Calculated properties

crystal  space group  case  experiment  theory  remark  surface energy [J/m2]
Ga  Cmce  (010) surface, 3.8 Å film  Ga (Cmce): mean surface energy 0.77 J/m² (293 K)  DFT-PBEsol  -  0.72
(11-20)-oriented ordered In0.4Ga0.2Al0.4As surface  #160  film 4.2 angstroms in thickness  -  DFT (LDA)  doubtful: it includes the strain energy of another functional's geometry  0.60
(010)-oriented ordered AlAs0.75Sb0.25 surface  #8  film 4.1 angstroms in thickness  -  DFT-PBEsol  -  0.61
(11-20)-oriented CoAg surface  #166  film 5.4 angstroms in thickness  -  revPBE  doubtful: it includes the strain energy of another functional's geometry  1.21
(111)-oriented L12 HfIr3 surface  -  film 6.8 angstroms in thickness  -  DFT-r2SCAN  doubtful: it includes the strain energy of another functional's geometry  2.69
(111)-oriented antifluorite Mg2Ge surface  -  film 7.4 angstroms in thickness  -  rSCAN  -  0.63
(100)-oriented ordered Sn0.5Si0.5O2 surface  #31  film 8.9 angstroms in thickness  -  PET-MAD-S 1.6 (machine-learned potential)  -  1.37
(11-20)-oriented ordered AlP0.2As0.6Sb0.2 surface  #160  film 8.2 angstroms in thickness  -  DFT-PBE  -  0.61
(10-10)-oriented HfTaC2 surface  #166  film 3.7 angstroms in thickness  -  SevenNet-l3i5 (machine-learned potential)  -  2.59
RuFe  Pm-3m  (110) surface, 8.4 Å film  -  DFT-PBE  -  2.30
(10-10)-oriented Li2HfF6 surface  #162  film 12.9 angstroms in thickness  -  DFT-PBEsol  -  0.28
(001)-oriented TiSi2-type TiGe2 surface  -  film 4.4 angstroms in thickness  -  PET-OMat-S (machine-learned potential)  -  1.20